Calculated properties

At the r²SCAN level, the rhombohedral K4RuN6O12 (10-14) surface [R-3] (terminated by O over O, K (out of KN), N (out of KN), O and K) shows a calculated gap at face of 2.35 eV.

At the HSE06 level, S-site N in monoclinic ThK2SeS2 [C2/m] shows a transition level above valence band (+2/+1) of 0.67 eV, a transition level below conduction band (+2/+1) of 2.99 eV, a transition level above valence band (+1/-1) of 1.38 eV and a transition level below conduction band (+1/-1) of 2.28 eV.

At the HSE06 level, an O vacancy defect neighboring O-site F in α-quartz SiO2 (remark: F_O–v_O(+3) may not be converged) shows a metastable transition level above valence band (+3/+2) of 2.77 eV and a metastable transition level below conduction band (+3/+2) of 5.01 eV.

At the r2SCAN with HSE06 band edges level, As at an interstitial site in rutile (TiO2) (remark: further charges may be stable) shows a unpaired electrons (charge +5) of 0.00, a unpaired electrons (charge +1) of 0.00 and a unpaired electrons (charge 0) of 1.

At the r2SCAN with HSE06 band edges level, In vacancy in AgZn3InS5 [P1] (site 1a at 0.5 0.74 0.2) (remark: further charges may be stable) shows a transition level above valence band (+2/+1) of 0.14 eV, a transition level below conduction band (+2/+1) of 2.27 eV, a transition level above valence band (+1/-1) of 0.89 eV, a transition level below conduction band (+1/-1) of 1.52 eV, a transition level above valence band (-2/-3) of 1.72 eV and a transition level below conduction band (-2/-3) of 0.69 eV.

At the HSE06 level, a Ga vacancy defect in monoclinic Al3GaN4 [Cm] shows a transition level above valence band (0/-1) of 1.90 eV, a transition level below conduction band (0/-1) of 2.99 eV, a transition level above valence band (-1/-2) of 2.47 eV, a transition level below conduction band (-1/-2) of 2.42 eV, a transition level above valence band (-2/-3) of 2.93 eV and a transition level below conduction band (-2/-3) of 1.96 eV.

According to r²SCAN, the orthorhombic RuTiSi (100) surface [Pnma] (terminated by Ti over Ru) has a work function of 3.16 eV.

At the r²SCAN level, the (10-1) surface of Sr2BN2I [P21/m] (ending in 2 I over Sr, from the bulk band edges) shows an electron affinity of 2.33 eV.